First-principles data

Co2 Fe3 Rh1(110) (P4/mmm, no. 123), 8.1 Å thin film by DFT (r2SCAN) → calculated E$_{gap}$ 0.00 eV
Mo2GaC MAX phase (P63/mmc), Na substituting for Mo, 1 in 16 by DFT (r2SCAN) → a-axis lattice constant 3.061 Å, unit-cell parameter c 13.17 Å, ⟨d⟩ from the doped site to its 3 NNs 2.304 Å, ΔV$_{atom}$/V$_{atom}$ 0.670 %
Ru3IrNiAl5 (P4mm) by DFT (LDA) → N(E) within ~0.4 eV of E$_{F}$ 0.503 states/eV per atom
Ag8 Cu1, (100) thin film, ~9 Å thick ({731} of the parent cubic lattice), outermost Ag replaced by Zn by DFT (r2SCAN) → N(E) within ~0.2 eV of E$_{F}$ 0.269 states/eV per atom